Calculated properties

formula, system, theory, remark, result
the gas-phase reaction SbH2(NiPr2) → SbH3 + iPrN=CMe2, -, PBE0-D3(BJ), -, magnitude of the transition state's imaginary frequency 922 cm-1; C-H distance in the transition state (breaking bond) 1.959 Å; Sb-N distance in the transition state (breaking bond) 2.244 Å; Sb-H distance in the transition state (forming bond) 2.037 Å
single Cu adatom on W(110) with 0.25 ML Ni substituted into the top layer, -, RPBE, the same calculation in r2SCAN+rVV10 missed its lab check on metal adatoms; the added element's arrangement is assumed, adsorption energy from the free atom (negative if bound) -3.170 eV
a-InGaZnO (In:Ga:Zn = 1:2:1), "O atom (bonded to 1 In, 1 Ga and 2 Zn at 1.92 to 2.41 Å), pristine structure from quench run 4", LAK on r²SCAN geometries, such values missed their lab check; a learned potential made the glass, quadrupole coupling C_Q of ¹⁷O 1.99 MHz
acid ionization [Ti(C6H4O2)(OH)2(H2O)2](aq) ⇌ H⁺(aq) + [Ti(C6H4O2)(OH)3(H2O)]⁻(aq), "ligand, in any protonation state: catecholate", ωB97M-V/SMD//B3LYP-D4 with no outer waters and a literature proton hydration energy, this method missed its lab check; the method's mean absolute error on like measurements is 4.1 log units, pKa at 25 °C 2.9; standard Gibbs energy of reaction at 25 °C 16.8 kJ/mol